First-principles data

| formula | symmetry | system | functional | remark | mean transverse strain [%] |
|---|---|---|---|---|---|
| PbSiS3 | R3c | +1% uniaxial strain along [0001] | DFT-PBEsol | - | -0.221 |
| Ni4Fe3Mn | I4/mmm | +1.5% uniaxial strain along [001] | DFT-PBE | - | -0.878 |
| Ga2ScN3 | P63mc | +0.8% uniaxial strain along [11-20] | DFT-PBE | - | -0.223 |
| Ti2Ga2SnGe | P4mm | +0.5% uniaxial strain along [110] | DFT-PBEsol | - | -0.083 |
| palmierite-type V2Sr3O8 | - | -1.2% uniaxial strain along [0001] | DFT-PBEsol | - | 0.495 |
| wurtzite GaN | P63mc | -1% uniaxial strain along [1-100] | DFT-PBE | - | 0.235 |
| CSi7 | R3 | -0.5% uniaxial strain along [11-20] | DFT-PBEsol | - | 0.119 |
| Cd2CaP2 | P-3m1 | -1.6% uniaxial strain along [11-20] | DFT-PBEsol | - | 0.438 |
| Zr2PbBaO6 | P4/mmm | -4.5% uniaxial strain along [110] | DFT (LDA) | - | 1.395 |
| Ba3Si6N2O12 | P-3 | +2% uniaxial strain along [1-100] | DFT-r2SCAN | - | -0.497 |
| Sr2BaO3 | P-3m1 | -3% uniaxial strain along [0001] | DFT-PBEsol | - | 0.890 |
| CdI2-type PtSe2 | - | +1% uniaxial strain along [0001] | PBE+D3(BJ) | - | -0.167 |
| Rh5B4 | P63/mmc | -0.5% uniaxial strain along [11-20] | DFT-r2SCAN | - | 0.208 |
| Ge3Sn2C3 | P3m1 | +3.6% uniaxial strain along [0001] | rev-vdW-DF2 | - | -0.080 |
| TiO2 | P3221 | -1.6% uniaxial strain along [1-100] | DFT-r2SCAN | - | 0.588 |
| GaCo3Mn3Ge | P4mm | -1% uniaxial strain along [001] | DFT-PBEsol | - | 0.431 |
| Mg2SSe | P-4m2 | +0.5% uniaxial strain along [110] | DFT-PBEsol | - | -0.210 |
| AlScO3 | R32 | -2% uniaxial strain along [0001] | DFT-PBEsol | - | 0.491 |
| NbAsO5 | P4/nmm | +2% uniaxial strain along [110] | DFT-PBE | - | -0.788 |
| Zr3HfO8 | P-4m2 | -3% uniaxial strain along [110] | DFT-PBEsol | - | 0.726 |
| FeRuBi2O6 | R3 | -0.8% uniaxial strain along [0001] | DFT-r2SCAN | - | 0.171 |
| Pb4SSe3 | P4/mmm | -4.5% uniaxial strain along [001] | DFT-PBEsol | - | 0.194 |
| SnSiGe2 | I-42d | +1% uniaxial strain along [001] | DFT-PBE | - | -0.274 |
| Ti3Mn3Sn2 | P-6m2 | -0.5% uniaxial strain along [0001] | DFT-PBE | doubtful | 0.125 |
| Cs2MgH2F2 | I4/mmm | -1.5% uniaxial strain along [001] | DFT-PBEsol | - | 0.251 |
| scheelite-type ZrGeO4 | - | +1.5% uniaxial strain along [001] | DFT-PBEsol | - | -0.341 |
| Zn3CdS2Se2 | P3m1 | +2.4% uniaxial strain along [1-100] | DFT-PBE | - | -0.677 |
| Nb2TaC3 | R32 | -1.5% uniaxial strain along [0001] | DFT-PBEsol | - | 0.332 |
| NiFeBi2O6 | R3 | +0.75% uniaxial strain along [0001] | DFT-PBEsol | - | -0.177 |
| trigonal Te | P3121 | +0.75% uniaxial strain along [1-100] | DFT-PBEsol | - | -0.200 |
| InMo4Se8 | F-43m | +3% uniaxial strain along [110] | DFT-PBEsol | doubtful: the cells may differ in a second way, such as a distortion that only some of them made, so their differences needn't come from the stated change | -0.966 |
| SnCuAg | I4/mmm | +1.2% uniaxial strain along [110] | DFT-PBE | - | -0.356 |